| Crystal | Symmetry | Case | Functional | Remark | Result |
|---|---|---|---|---|---|
| decomposition CH2* → CH* + H* over Al-terminated γ-TiAl(110) | - | - | r2SCAN+rVV10//rev-vdW-DF2 | not checked against measurements; the slab's lower magnetic state isn't used | ΔrE for separately adsorbed species -0.41 eV |
| ZnInGaO4 | #160 | Na(Ga) center, ordered model, charge -2, no free-carrier scattering, averaged over directions | HSE06 (partly with r2SCAN force constants) + T-matrix and Boltzmann transport | the same calculation in r2SCAN missed its lab check on dopants that give free carriers; the defect's scattering is probably a little low; the real, disordered material conducts heat much less well | defect density required to reduce the lattice thermal conductivity by 10% at 300 K 6.5e+19 per cm³ |
| the aqueous cleavage of the Ga-O bond of Ga(OH)F(H2O)-OGa(OH)2(H2O) (a cluster model of Ga2O3) by HF with H3O⁺ | - | 3 further explicit waters, etchant at 1 mol/L, its parts already together, a path on which the metal first binds the new group | ωB97M-V/C-PCM//B3LYP-D4 | this method missed its lab check; the metal has fewer neighbors than in many solids, so may react far more easily than its film; the metal may hold too few waters; ωB97M-V's barriers on metals are below measured ones; forms with a further bridge, which can be much lower, were left out | Gibbs free energy barrier at 25 °C (largest rise from the reactants or any preceding minimum) 72.1 kJ mol⁻¹; log10 of the pseudo-first-order Eyring rate constant per bond in s⁻¹ at 25 °C and 1 mol/L preassociated etchant 0.2 |
| 5L-WS2 (AbA BcB CaC AbA BcB) | - | sites lettered from the bottom, anions in capitals | HSE06-D3(BJ) on r2SCAN+rVV10 geometries | not checked against measurements | electrostatic potential of the top vacuum region relative to the bottom one -195.3 mV; OOP 2D polarization (positive when pointing up) -1.729 pC/m |
| gas-phase reaction Si(OMe)3(OiPr) → Si(OMe)3 + OiPr | - | - | a collision-limit estimate on CCSD(T)//PBE0-D3(BJ) | not checked against measurements | log10 of the upper-bound first-order rate constant (s⁻¹) in the high-pressure limit at 200 °C -38.9; log10 of the upper-bound first-order rate constant (s⁻¹) in the high-pressure limit at 300 °C -28.6; log10 of the upper-bound first-order rate constant (s⁻¹) in the high-pressure limit at 400 °C -21.3 |
| elementary step SiClN(CH3)2* → N(CH3)2* + SiCl* over the Si termination of C49-TiSi2(021) indexed with a < c < b | - | - | r2SCAN+rVV10//rev-vdW-DF2 | not checked against measurements | ΔrE for separately adsorbed species -0.44 eV |
| cleavage of hydrogen from surface-bound CH2NH, with CH2N and H both staying adsorbed, on tetragonal WSi2(112) terminated by silicon | - | - | r2SCAN+rVV10//rev-vdW-DF2 | not checked against measurements | ΔrE for separately adsorbed species -0.30 eV |
| C | #227 | Au(C) center, charge -1, 2 unpaired electrons, no free-carrier scattering, 1e20 defects/cm³ | PBEsol (partly with r2SCAN force constants) + T-matrix and Boltzmann transport | the same calculation in r2SCAN missed its lab check on dopants that give free carriers; leaves out scattering by the defect's spin or reorientation; rough, as its spin state depends on the k-points | reduction in lattice thermal conductivity at 300 K 88 %; Δ(1/κ) at 300 K 3.2 m K/kW |
| wurtzite GaN with Zn on 33.3% of the cation sites and Ta on 16.7% of the cation sites | - | stress-free, one quasi-random Ga24Zn16Ta8N48 cell | LDA | not checked against measurements | piezoelectrically stiffened longitudinal sound velocity along the c axis 6.16 km s⁻¹ |
| one sulfur atom on defect-free free-standing hexagonal bilayer SiO2 | - | - | transition-state theory on HSE06-D3(BJ) on r2SCAN+rVV10 geometries | not checked against measurements; the atom probably desorbs more easily than it passes; rough, by a factor of ten or more; no tunnelling | lg(k_cross/s⁻¹) for the barrier through the sheet (from the landing site, 25 °C) -1.8; lg(k_cross/s⁻¹) for the barrier through the sheet (from the landing site, 400 °C) 5.3 |
| adsorbate-free W(110) surface | - | ordered monolayer of the amine C8H19N (R-NH2 → RNH2*, R = octyl), 3.54 molecules per nm², 1 per cell | r2SCAN+rVV10 on rev-vdW-DF2 geometries | this kind of calculation missed its lab check; such changes were mostly too negative | change in work function after coating (Δφ) -2.63 eV |
| 4H-SiC | - | N(i) center, in its lowest form at each charge | HSE06 | not checked against measurements | lowest eigenvalue of the elastic dipole tensor in charge state 0 (positive for lattice expansion) 8.6 eV; second-largest principal component of the elastic dipole tensor for charge state 0 (positive if the defect expands the lattice) 8.6 eV; elastic dipole tensor, max. principal value (q = 0, > 0 for expansion) 31.6 eV |
| AlH2Cl on the Al/Sc-terminated (111) surface of Al3Sc | - | - | rev-vdW-DF2 | this method missed its lab check; some starts fell apart, so it may be short-lived | energy of adsorption (negative = exothermic) -1.72 eV; formation energy (reference species: Al(s), HCl(g), H2(g)) -1.90 eV |
| interstitial O at the asymmetric 35.4° grain boundary (1 -4 1)/(-11 -4 5) (Σ27) in fcc Cu | - | site ranked 65 of 91 from the most stable by a learned potential, 1.23 solute atoms per nm² | PBEsol + Landauer transport | the same calculation in r2SCAN missed its lab check on pure metals' clean boundaries | solute-induced increase in specific grain boundary resistance 0.14 fΩ m²; resistance-area product 0.308 fΩ m²; electron reflection coefficient R (mean) 25.9 %; Landauer conductance divided by cross-sectional area 0.8402 ×10¹⁵ S/m² |
| zincblende Si0.5Ge0.5 | #216 | (V(Ge)–V(Si)) defect complex, an ordered alloy, charge +1, spin 1/2, about Cs symmetry, nucleus: Si with 4 Ge at 2.39 to 2.42 Å, 3.94 Å from the atom with the most spin, mean of 2 alike | DD-PBE0 on HSE06 geometries | - | N↑ − N↓ in the atom's Voronoi cell 0.024 electrons |
| an isolated pair of neutral Xe and Cs atoms | - | lowest electronic state found, spin-unrestricted | scalar-relativistic ωB97M-V | unlike r2SCAN's | net number of unpaired electrons at 0.8 Å 3; net number of unpaired electrons at 1.1 Å 1; net number of unpaired electrons at 1.3 Å 1; net number of unpaired electrons at 1.6 Å 1 |
| Mo(CO)3 adsorbed on Mo/Si-terminated tetragonal MoSi2(110) | - | - | RPBE//rev-vdW-DF2 | the same calculation in rev-vdW-DF2 missed its lab check | energy of formation from Mo(s), CH4(g), H2O(g) and H2(g) 5.34 eV |
| gas-phase dissociative ionization e⁻ + Mo(NtBu)F2 → Mo(NtBu)F + F⁺ + 2 e⁻ | - | - | B2GP-PLYP-D3(BJ)//ωB97X-D3(BJ) | not checked against measurements | thermodynamic threshold (T = 0 K) 22.69 eV |
| vacant Zr site on the Si/Zr-terminated (111) facet of ZrSi (structure type CrB) | - | ideal cut, lowest-energy termination | PBEsol + transition-state theory with r2SCAN vibrations | the same calculation in r2SCAN missed its lab check on pure metals' adatoms; the path runs obliquely to this direction | log10 of the defect diffusion coefficient along [1-10] in cm²/s at 300 °C -26.7; log10 of the surface-layer thickness–diffusivity product for mass transport (δD, cm^3 s^-1), 100 °C, along [1-10], at exact stoichiometry -64.4; log10 of the surface-layer thickness–diffusivity product for mass transport (δD, cm^3 s^-1), 300 °C, along [1-10], at exact stoichiometry -45.6; log10 of the surface-layer thickness–diffusivity product for mass transport (δD, cm^3 s^-1), 400 °C, along [1-10], at exact stoichiometry -40.4 |
| Pca2₁ HfO2 with 3.12% Ca on cation sites, compensated by vacancies on 1.56% of O sites | - | (001) film at +2% biaxial strain, one quasi-random Hf31CaO63 cell, uniform polarization reversal with the polar and spacer layers swapping roles | GGA-PBEsol | not checked against measurements | polarization reversal barrier 15.4 meV per formula unit; energy offset of the reversed-polarization state from the starting state, without dopant migration 10.9 meV per formula unit; spontaneous polarization Ps (half the switched charge along c) 43.4 μC cm⁻² |
| Ge segregant at the N-terminated Cu(111)/TiN(111) coincidence interface | - | substituting on the most compressed Cu site, one solute atom per 0.66 nm², matched at 4:3 surface cells, rotated by 30°, TiN strained by -2.4% and -2.4% | r²SCAN | not checked against measurements; an idealized interface, with no sites tried inside the TiN | solute binding energy relative to a substitutional site in bulk Cu, negative if bound 0.16 eV |
| Ti substituting for Al at the Σ9 (221)[1-10] symmetric tilt grain boundary in CsCl-type NiAl | - | one solute atom per 0.74 nm² | RPBE | not checked against measurements; the cut leaves faces that lie above the crystal's plain ones | Δ(2γ_int) per solute atom in the Rice-Wang model, solute at its most stable site on either fracture surface (negative = embrittling) 0.19 eV |
| CC(O)CHCO adsorbed on Ru(10-11) | - | - | optB88-vdW//rev-vdW-DF2 | the same calculation in rev-vdW-DF2 missed its lab check | E_form (ref. CH4(g), H2O(g), H2(g)) 4.09 eV |
| polar o-phase (Pca21) ZrO2 (010) film with 12 layers of metal ions and vacuum on both sides | - | polar axis c, bare | one-shot HSE06 on r2SCAN+rVV10 orbitals and geometries | this method missed its lab check; the k-mesh can miss a band edge | ionisation energy I from bulk Ev (mean of top and bottom faces) 8.29 eV |
| polar orthorhombic (Pca21) ZrO2 with La on 6.25% of the cation sites and Nb on 6.25% of the cation sites | - | (001) film at +2% biaxial strain, one quasi-random Zr28La2Nb2O64 cell | LDA | not checked against measurements | a-axis length 5.335 Å; b-axis lattice parameter 5.153 Å; c-axis lattice constant 4.996 Å |
| gaseous InMe2(hfac) | - | name: (hexafluoroacetylacetonato)dimethylindium | PBE0-D3(BJ)//ωB97X-D3(BJ) | not checked against measurements | vertical ionization energy 9.15 eV; AIE 8.70 eV; electron affinity (vertical) 1.14 eV; adiabatic electron affinity 1.76 eV; E(neutral) − E(anion) at the anion's equilibrium geometry 2.33 eV |
| MIM capacitor stack with an amorphous ZrO2 dielectric and Pt(111) electrodes | - | interface 2 | GGA-PBEsol | one small model of the interface; the same calculation in HSE06 failed its lab check | SBH for electrons at the metal/oxide contact 2.27 eV |
| amorphous oxide with a metal composition of In:Ga:Zn = 2:2:1 | - | Zn atom (neighbours O at 1.88, 2.01 and 2.14 Å; H at 1.61 Å; nearest metal In at 3.27 Å; 1.61 Å from the defect) at interstitial H (charge -1; as H on metal; nearest metals Zn at 1.6 Å, In at 2.1 Å, Ga at 2.7 Å, In at 2.8 Å and In at 3.3 Å) | HSE06 ΔSCF on r2SCAN geometries | not checked against measurements; a learned potential made the glass; usually not the lowest form at this charge; includes a lasting rearrangement of the glass; without the cell's charged background, about 0.2 eV higher per unit of positive charge | Zn 2p core-level binding energy shift relative to the Zn average in the defect-free film -0.17 eV |
| F⁻ + MoFCl3 dissociation channel of isolated MoF2Cl3⁻ | - | - | ωB97M-V//ωB97X-D3(BJ) | not checked against measurements | fragmentation energy at 0 K 4.21 eV |
| gas-phase reaction TaHI4 → TaI3 + HI | - | - | transition-state theory on CCSD(T)//ωB97M-V | not checked against measurements; the saddle lies below the separated products; the products need a change of spin | log10 of the HPL rate constant k∞ in s⁻¹ at 200 °C -11.2; log10 of the HPL rate constant k∞ in s⁻¹ at 300 °C -6.9; log10 of the HPL rate constant k∞ in s⁻¹ at 400 °C -3.8 |
| am-Ga2O3 | - | Ga atom (bonded to 5 O; 2.84 Å from the defect) at interstitial H (charge -1; as H on metal; nearest metals Ga at 1.6 Å, Ga at 2.0 Å, Ga at 2.7 Å, Ga at 2.8 Å and Ga at 3.2 Å) | r²SCAN | not checked against measurements; a learned potential made the glass; usually not the lowest form at this charge; without the cell's charged background, about 0.2 eV higher per unit of positive charge; with the core hole its sign may differ | initial-state gallium 1s core-electron binding energy minus its mean value in the film without defects -0.19 eV; ΔEB(Ga 1s, initial state) with respect to the same site in the defect-free cell 0.01 eV |
| HCl adsorbed on hydroxylated bixbyite Y2O3(111), with 3.1 bridging OH per nm² | - | coverage 0.52 per nm², intact | RPA+rSE@PBEsol//r2SCAN+rVV10 | not checked against measurements; at best metastable, as a reacted form is lower in r2SCAN+rVV10 | adsorption energy, defined as E(adsorbate/surface) − E(surface) − E(free adsorbate) -0.35 eV |